| compound | symmetry | system | functional | remark | result |
|---|---|---|---|---|---|
| LaZnSi | P-6m2 | - | DFT-r2SCAN | - | density of states within about 0.2 eV of the Fermi energy 0.678 states/eV per atom; Fermi velocity averaged over the Fermi surface 3.387 10⁵ m/s |
| Sc2CoIn | P4/mmm | (110) surface, 8.9 Å film | DFT-r2SCAN | - | density of states within about 0.2 eV of the Fermi energy 0.481 states/eV per atom; spin polarisation in the vicinity of the Fermi level -7.98 %; largest atomic spin magnetic moment 1.602 Bohr magnetons |
| Ca2PtPd | Fm-3m | - | HSEsol | - | density of states within about 0.2 eV of the Fermi energy 0.226 states/eV per atom; Fermi velocity averaged over the Fermi surface 6.707 10⁵ m/s |
| Zr3PtCu2Al3 | P-62m | (10-10) facet, thickness t = 5.7 Å | DFT-PBEsol | - | density of states within about 0.2 eV of the Fermi energy 1.142 states/eV per atom |
| AgSn | I4/m | - | HSE12s | - | density of states within about 0.2 eV of the Fermi energy 0.322 states/eV per atom |
| MgTa4Rh5 | P4/mmm | (101) facet, thickness t = 11.4 Å | DFT-PBEsol | - | density of states within about 0.2 eV of the Fermi energy 0.807 states/eV per atom |
| Fe3Al | P63/mmc | (10-10) facet, thickness t = 8.8 Å | MGGAC | - | density of states within about 0.2 eV of the Fermi energy 0.550 states/eV per atom; spin polarisation in the vicinity of the Fermi level -44.27 %; largest atomic spin magnetic moment 2.916 Bohr magnetons |
| Y2Pd6B | R-3m | - | DFT (LDA) | - | density of states within about 0.2 eV of the Fermi energy 0.418 states/eV per atom |
| TiRuRhAl | F-43m | (110) surface, 8.5 Å film | r2SCAN+rVV10 | - | density of states within about 0.2 eV of the Fermi energy 0.470 states/eV per atom |
| TaV5C4 | C2/m | - | DFT-PBEsol | - | density of states within about 0.2 eV of the Fermi energy 0.570 states/eV per atom; polycrystalline shear modulus in the Voigt-Reuss-Hill approximation 132.4 GPa; modulus of elasticity (Hill average) 337.0 GPa; ν_VRH 0.273; longitudinal wave velocity of the polycrystalline aggregate 7.491 km s⁻¹; transverse wave speed cT in a polycrystalline solid 4.185 km s⁻¹ |
| Sc3Pt2In | P4/mmm | - | HISS | - | density of states within about 0.2 eV of the Fermi energy 0.376 states/eV per atom |
| Ti3WIr2 | - | (110) film, thickness ≈ 9 Å, indexed as {110} in the underlying cubic cell, Ni substituted for the outermost Ir | rev-vdW-DF2 | - | density of states within about 0.2 eV of the Fermi energy 0.996 states/eV per atom |
| BaPt2Zn2 | I4/mmm | - | BEEF-vdW | - | density of states within about 0.2 eV of the Fermi energy 0.363 states/eV per atom |
| MgCdTe2 | C2/m | (010) facet, thickness t = 10.5 Å | DFT (LDA) | doubtful | density of states within about 0.2 eV of the Fermi energy 0.273 states/eV per atom |
| LaScPt2Ge2 | P-3m1 | - | DFT-PBEsol | - | density of states within about 0.2 eV of the Fermi energy 0.388 states/eV per atom; polycrystalline shear modulus in the Voigt-Reuss-Hill approximation 56.76 GPa; modulus of elasticity (Hill average) 147.8 GPa; c11 250.3 GPa; c12 119.1 GPa; c13 65.87 GPa |
| RuCo2Ag | P3m1 | (11-20) surface, 6.6 Å film | DFT (LDA) | - | density of states within about 0.2 eV of the Fermi energy 1.311 states/eV per atom; spin polarisation in the vicinity of the Fermi level -27.77 %; largest atomic spin magnetic moment 1.827 Bohr magnetons |